First-principles data

the reaction Si2H6* → SiH3SiH2* + H* on Ir(211) precovered with 12.8 F per nm² (1.09 nm² cell) was studied in harmonic transition-state theory on RPBE//rev-vdW-DF2 (remark: the layer rearranges into a higher form than its reference, and a lower one may exist; a pose with a barely broken bond is lower; an adsorbed state may be short-lived; it may split as it lands; the barrier may be too low, as DFT didn't follow the whole path; an earlier saddle may be higher; the reactant is unbound in this method, so this means little), where its log10 of the forward rate constant in s⁻¹ at 200 °C equals 13.0, its log10 of the forward rate constant in s⁻¹ at 300 °C equals 13.1 and its log10 of the forward rate constant in s⁻¹ at 400 °C equals 13.1.
Within harmonic transition-state theory on RPBE//rev-vdW-DF2, dissociation of adsorbed N2H4 into 2 adsorbed NH2 on Rh(100) is found to have a log10 of the forward rate constant in s⁻¹ at 200 °C of 10.5, a log10 of the forward rate constant in s⁻¹ at 300 °C of 11.0, a log10 of the forward rate constant in s⁻¹ at 400 °C of 11.4, a log10 k_b (s⁻¹ per site, unit coverages) at 300 °C of -5.1 and a log10 γ at 300 °C, γ = reaction probability per gas-surface collision of -0.3.
Within harmonic transition-state theory on optB88-vdW//rev-vdW-DF2, the reaction HCOOH* → CHOH* + O* on Ru(0001) precovered with 3.1 Me-amd per nm² (1.59 nm² cell, Me-amd: N,N'-dimethylacetamidinate) (remark: the same calculation in rev-vdW-DF2 missed its lab check on clean surfaces' barriers) is found to have a log10 of the forward rate constant in s⁻¹ at 200 °C of 3.0, a log10 of the forward rate constant in s⁻¹ at 300 °C of 4.5, a log10 of the forward rate constant in s⁻¹ at 400 °C of 5.6 and a common logarithm of the reaction probability per surface collision from the gas phase at 300 °C, layer blocking not included of -7.0.
Within harmonic transition-state theory on RPBE//rev-vdW-DF2, the reaction CH3CH(CH3)OH* → CH3CH(CH2)OH* + H* on Mo(110) precovered with 2.3 (Cp) per nm² (1.75 nm² cell) (remark: may be too fast, as any rise to the separated fragments isn't counted; the reactant is unbound in this method, so this means little) is found to have a log10 of the forward rate constant in s⁻¹ at 200 °C of 4.9, a log10 of the forward rate constant in s⁻¹ at 300 °C of 6.3 and a log10 of the forward rate constant in s⁻¹ at 400 °C of 7.3.